GFN1-xTB (tight binding) run on AlGa2In2As5 (R3m), R3m-type order, 21% pairs of dissimilar atoms finished: cell volume per atom = 24.4 Å3/atom
revPBE run on Pb6S5Se (P-3m1) (remark: doubtful) finished: electron effective mass m* = 0.16 mₑ
SevenNet-0+D3(BJ) (machine-learned potential) run on tungsten disulfide, sheet, strained -1% along both in-plane axes (remark: without LO-TO splitting) finished: highest Γ-point phonon frequency = 419 cm^-1
DFT (PBE) run on Fe3OsB8 (Amm2) finished: theoretical bandgap = 0.00 eV
r2SCAN+SOC run on NbZrHfN3 (P3m1) finished: theoretical bandgap = 0.00 eV
DFT (PBEsol) run on Pt2GeSi (Pmn2_1) finished: cell volume per atom = 15.6 Å3/atom
GFN1-xTB (tight binding) run on C, sheet, -1.5% biaxial strain in its plane finished: E_strained − E_unstrained = 18.45 meV/atom, average in-plane stress σ2D (+ tensile, − compressive) = -7.823 N/m
DFT (PBEsol) run on InCsCl2 (Cmcm) finished: heat of formation = -1.35 eV/atom
revTPSS run on NaF2H (R-3m) finished: heat of formation = -2.15 eV/atom; vs measured: formation enthalpy = -2.348 eV/atom (298 K)
DFT (PBE) run on GST (Cm) finished: mass density = 5.889 g/cm³, average nearest-neighbor distance = 2.852 Å, a-axis length = 13.68 Å, cell parameter along the b axis = 6.111 Å, lattice parameter c = 9.643 Å, β (conventional cell) = 134.1 deg; vs measured: Ge2Sb2Te5 (phase not stated): density = 6.15 g/cm³ (approximate)
DFT-LDA run on ScBN2 (P-6m2), on the lattice of AlBN2 finished: electronic DOS in a window of about ±0.2 eV centered on the Fermi energy = 0.411 states/eV per atom, avg. Fermi velocity vF = 2.667 10⁵ m/s
DFT (PBE) run on Ni3In (Cmmm), same cell size and shape as PdNi3 finished: net spin moment = 0.09 μB per atom